Calculated properties

## WSSe (Pnma, no. 62), neutral tungsten vacancy, 24-atom supercell, elemental reference states
r2SCAN+D3(BJ) results
defect formation energy: 5.36 eV